{"formula": "gas-phase silyl group transfer between ZrF4 and Si2H6 producing Zr(SiH3)F3 and SiH3F", "xc": "ωB97X-D3(BJ)", "activation entropy at 298 K and 1 bar (from separated reactants, singlet path) [J/(mol K)]": -152.6, "zero-point contribution to the activation enthalpy (from separated reactants, singlet path) [kJ/mol]": 6.0}
{"formula": "amorphous In-Ga-Zn oxide (In:Ga:Zn = 5:1:6)", "case": "Ga atom (bonded to 4 O; 2.74 Å from the defect) at interstitial H (charge -1; as a hydroxyl; nearest metals Zn at 2.3 Å, Zn at 2.3 Å, Zn at 2.5 Å, In at 2.6 Å and Ga at 2.7 Å)", "xc": "r2SCAN", "remark": "not checked against measurements; a learned potential made the glass; it may ionize in a larger cell; metals trap two of the electrons, and in HSE06 such forms are almost never as stable as charge +1; includes a lasting rearrangement of the glass; without the cell's charged background, about 0.2 eV higher per unit of positive charge; with the core hole its sign may differ", "initial-state Ga 1s binding-energy shift (relative to its element's mean in the defect-free film) [eV]": -0.28, "initial-state Ga 1s binding-energy shift (relative to the same atom without the defect) [eV]": -0.12}
{"formula": "loss of one F atom from adsorbed SiF2N(CH3)2 to the surface, forming SiFN(CH3)2* and F*, on Si-terminated WSi2(112) in the tetragonal phase", "xc": "harmonic transition-state theory on RPBE//rev-vdW-DF2", "remark": "a lower minimum than the products' lies just after the saddle", "log10 of the backward rate constant in s⁻¹ (300 °C, per site at unit coverages)": 8.8}
{"formula": "β-Ga2O3", "sg": "C2/m, #12", "case": "N substituting for O paired with H at an interstitial site, charge 0, at a 3-fold site of O, Cs symmetry, local vibrational mode: the highest of 3, mainly a stretch of N-H", "xc": "r2SCAN", "remark": "the neighbours' giving way would lower it by roughly 1%", "anharmonic fundamental wavenumber (along this mode alone) [cm-1]": 2974, "anharmonic first-overtone wavenumber [cm-1]": 5694, "anharmonic fundamental wavenumber (with D in place of H) [cm-1]": 2217, "anharmonic H/D wavenumber ratio": 1.341, "anharmonic change of the wavenumber (from the harmonic one) [%]": -7.2}
{"formula": "Si(100) (2×1) reconstructed surface with every dimer atom capped by one H", "case": "dicarbonyl(cyclopentadienyl)(ethyl)ruthenium adsorbed, in-plane cell area 1.18 nm², pressure of the gas 10 Pa", "xc": "transition-state theory on rev-vdW-DF2//r²SCAN+rVV10", "remark": "not checked against measurements", "log10 of the equilibrium fractional coverage by the intact molecule, ignoring reactions (250 °C)": -9.7}
{"formula": "an isolated pair of neutral Cd and Ir atoms", "case": "lowest electronic state found, relative to the separate atoms", "xc": "scalar-relativistic MP2", "remark": "not checked against measurements; lacks spin-orbit coupling, which matters here", "interaction energy (1.1 Å apart) [eV]": 182.3, "interaction energy (1.2 Å apart) [eV]": 118.1, "interaction energy (1.3 Å apart) [eV]": 76.88, "interaction energy (1.4 Å apart) [eV]": 49.48, "interaction energy (1.5 Å apart) [eV]": 32.06, "interaction energy (1.6 Å apart) [eV]": 20.53}
{"formula": "atomic H adsorbed on bare tetragonal SrTiO3(001), SrO-ended", "case": "θ = 0.83 nm⁻²", "xc": "RPBE-D3//r²SCAN+rVV10", "remark": "not checked against measurements; a self-trapped state could be lower; the gap nearly closes, so it's sensitive to the cell and method; the real surface's reconstruction is left out; a bond of the surface opens", "adsorption energy (negative if bound) [eV]": -2.36, "adsorption energy (against half a free H2 molecule) [eV]": -0.07}
{"formula": "7 at.% F-doped silica glass (SiOF) modeled as Si36F8O68", "case": "reaction Si-F + NH3 → Si-NH2 + HF of one molecule with one Si-F bond, for a single site chosen for its low-energy product, bond length 1.58 Å, the Si under attack bound to 1 F and 3 O and the departing F to 1 Si", "xc": "r²SCAN+rVV10", "remark": "this method missed its lab check on reaction energies; the glass is a bond-switching model", "reaction energy (from the free gas and the empty glass, with the by-product removed to the gas, negative if favourable) [eV]": 0.70}
{"formula": "gas-phase dissociative ionization e⁻ + C3H8 → nPr + H⁺ + 2 e⁻", "case": "parent molecule: propane", "xc": "B2GP-PLYP-D3(BJ)//ωB97X-D3(BJ)", "remark": "this method's mean absolute error is over its lab check's limit", "thermochemical threshold energy at 0 K [eV]": 17.78}
{"formula": "amorphous SiO2 with 4.1 OH per nm²", "case": "etch step (*O)2SiF(OH) + HF(g) + H2O(g) → (*O)2SiF2 + H2O(g) + H2O(g) (HF replacing OH, with H2O as the proton's relay), at a site where one Si atom starts bonded to F at 1.59, O at 1.59, O at 1.61, O at 1.63 Å, 1.45 nm² cell", "xc": "HSE06-D3(BJ)//r²SCAN+rVV10", "remark": "r2SCAN+rVV10 missed its lab check on barriers; one patch of a glass that a learned potential made; one site of one small amorphous model; the products lie above the transition state; the reference surface relaxed to a lower form; the saddle covers only part of the step; the surface is metastable, as it has a lower form", "activation barrier (from the adsorbed state) [eV]": 0.65, "transition-state energy (relative to the separated reactants) [eV]": -0.57, "overall barrier (largest rise from any state to a later one, desorption included) [eV]": 1.07}
{"formula": "the reaction Ta(CH3CH(CH2)CH3)(CH3)3Cl* → Ta(CH3)3Cl* + CH3CH(CH2)CH3* on Al-terminated Al3Ta(110)", "xc": "r²SCAN+rVV10//rev-vdW-DF2", "remark": "this method puts whole depositions too far uphill", "reaction energy (each species adsorbed separately) [eV]": -1.07}
{"formula": "wurtzite AlN with Gd on 33.3% of the cation sites", "case": "(0001) film at +2% biaxial strain, one quasi-random Al32Gd16N48 cell, single domain", "xc": "PBEsol", "remark": "not checked against measurements", "piezoelectric constant e33 [C/m²]": 2.31, "piezoelectric constant e31 [C/m²]": -0.68, "piezoelectric constant e15 [C/m²]": -0.30, "piezoelectric constant e31,f of a clamped film [C/m²]": -1.94}
{"formula": "complex of fluorine with a Si dangling bond (back-bonded to 2 Si + 1 O) in the near-interface region of HfO2 on Si(001)", "case": "at a depth of 0.6 Å in Si, measured from interface 2 between its lower (001) face and HfO2", "xc": "HSE06", "remark": "one site in one model; the site was built around H, so may be tight; a lower structure may be missing; not checked against measurements", "binding energy (positive if bound) relative to interstitial F 7.9 Å into the Si (Fermi level at the VBM of Si) [eV]": 2.62, "binding energy (positive if bound) relative to interstitial F 7.9 Å into the Si (Fermi level at mid-gap of Si) [eV]": 3.50, "binding energy (positive if bound) relative to interstitial F 7.9 Å into the Si (Fermi level at the CBM of Si) [eV]": 3.43}
{"formula": "free-standing α-Al2O3(0001) thin film (corundum, R-3c, 8 cation layers)", "case": "H2O adsorbed on both surfaces at 2 per 20 Å² each, indexed to lattice parameters 4.8, 4.8 and 13.0 Å", "xc": "r²SCAN+rVV10", "remark": "not checked against measurements", "mean cation Bader charge in cation layer 1 (counted from the surface, mean of both faces) [e]": 2.50, "mean cation Bader charge in cation layer 2 (counted from the surface, mean of both faces) [e]": 2.52, "mean cation Bader charge in cation layer 3 (counted from the surface, mean of both faces) [e]": 2.52, "mean cation Bader charge in cation layer 4 (counted from the surface, mean of both faces) [e]": 2.52}
{"formula": "β-Si3N4(0001) (NH2: 6.0 nm⁻², NH: 6.0 nm⁻²)", "case": "band of the scissor of NH2 bonded to Hf and Si (3 modes per cell) at the reacting site before the step N-HfCl3* + NH3 → N-HfCl2(NH2)* + HCl (earlier: HfCl4 binds at N-H and loses Cl as HCl), cell area 1.5 nm²", "xc": "r²SCAN+rVV10", "remark": "such values missed their lab check in r2SCAN+rVV10", "harmonic wavenumber of the band's lowest mode [cm-1]": 1549, "harmonic wavenumber of the band's highest mode [cm-1]": 1571}
{"formula": "Si(110) with an overlayer of SiO2", "case": "O atom (bonded to 2 Si at 1.62 to 1.64 Å with an angle of 127°; 2.3 Å from the defect's centre; 2.3 Å into the amorphous SiO2 from the interface) at an O vacancy (charge 0; 0.6 Å into the amorphous SiO2 from the interface) in a stack", "xc": "PBEsol ΔSCF on HSE06 geometries", "remark": "atoms' shifts narrowly missed their lab check; one small model of the interface", "core-level O 1s binding-energy shift (relative to the mean line inside the amorphous SiO2 without the defect) [eV]": -0.54, "initial-state part of the O 1s shift (relative to the mean line inside the amorphous SiO2 without the defect) [eV]": 0.06, "final-state (screening) part of the O 1s shift (relative to the mean line inside the amorphous SiO2 without the defect) [eV]": -0.60}
{"formula": "YAG (Y3Al5O12)", "case": "La substituting for Y", "xc": "HSE06", "remark": "not converged with the cell's size; less sure for a partly filled d or f shell; a charge may not be stable; the carriers may be the host's own; the host's gap may be too narrow", "transition level above valence band (0/-1) [eV]": 6.21, "transition level below conduction band (0/-1) [eV]": 0.09}
{"formula": "wurtzite AlN", "case": "B substituting for Al paired with C substituting for N, charge -1, atom: B with 1 C at 1.63 Å and 3 N at 1.69 to 1.74 Å, part of the defect", "xc": "r²SCAN ΔSCF", "remark": "such values missed their lab check, which had only other elements", "core-level B 1s binding-energy shift (relative to B on Al's site at charge 0) [eV]": -1.47, "initial-state part of the B 1s shift (relative to B on Al's site at charge 0) [eV]": -1.31, "final-state (screening) part of the B 1s shift (relative to B on Al's site at charge 0) [eV]": -0.16}
{"formula": "hydrolytic splitting of the silicon–oxygen bond of SiF3-OH with water as solvent", "case": "extra explicit H2O: 3, medium: pure water, mechanism: associative", "xc": "r²SCAN-D4/SMD//B3LYP-D4", "remark": "this method missed its lab check; in ωB97M-V/SMD it lies below a neighboring minimum, so is no barrier from that side", "Gibbs energy of the second transition state relative to the separated reactants (H transfer, 25 °C) [kJ/mol]": -6.1}
{"formula": "pristine Mo(110)", "case": "C atom (bonded to 3 H and C) of intact adsorbed EtCOOH, θ = 0.89 nm⁻²", "xc": "r²SCAN ΔSCF on r²SCAN+rVV10 geometries", "remark": "its lab check passed, but had no case like this", "core-level C 1s binding energy (from the Fermi level, calibrated to one measured line) [eV]": 284.75}
{"formula": "Al3Nb", "sg": "I4/mmm", "case": "Cu on Al's site, the 2b Al site, D022 structure", "xc": "PBEsol + defect scattering theory", "remark": "not checked against measurements; only the initial slope, as a whole at.% may add far less; may not be converged with the cell's size", "residual resistivity in the dilute limit (averaged over directions) [μΩ cm per at.%]": 78.0}
{"formula": "gas-phase ligand exchange between TaBr5 and SiCl4 to form TaBr4Cl and SiBrCl3", "xc": "PBE0-D3(BJ)//ωB97X-D3(BJ)", "remark": "not checked against measurements", "activation enthalpy at 298 K (from separated reactants, singlet path) [kJ/mol]": 83.4}
{"formula": "amorphous HfO2 surface bearing 6.7 OH groups per nm²", "case": "reaction [C4H9S]* + Ru(tmm)(CO)3 → [C4H9S]Ru(tmm)(CO)2* + CO (Ru(tmm)(CO)3 = tricarbonyl(trimethylenemethane)ruthenium) at a full inhibitor layer of butanethiol (bound by BuSH + OH* → C4H9S* + H2O; 3.3 per nm²), in-plane cell area 1.19 nm², pressure of the gas 10 Pa", "xc": "transition-state theory on HSE06-D3(BJ)//r²SCAN+rVV10", "remark": "not checked against measurements; an unconfirmed saddle; one patch of a glass that a learned potential made; with estimated vibrations", "log10 of the net rate per site in s⁻¹, ignoring competing reactions (150 °C)": -13.0, "log10 of the net rate per site in s⁻¹, ignoring competing reactions (250 °C)": -10.5, "log10 of the net rate per site in s⁻¹, ignoring competing reactions (350 °C)": -8.8}
{"formula": "CH3C(CH)NC(ads) → CH3CCH(ads) + CN(ads) on mixed-terminated (Ni/Si) NiSi(111)", "xc": "rev-vdW-DF2", "remark": "not checked against measurements; the surface itself rearranges", "reaction energy (each species adsorbed separately) [eV]": -0.33}